Simulation summary

rev-vdW-DF2 run on ScICl in P1, +0.75% biaxial strain in the (001) plane finished: volume = 29 Å3/atom
r²SCAN run on Bi2Ca4O in I4/mmm finished: volume = 27 Å3/atom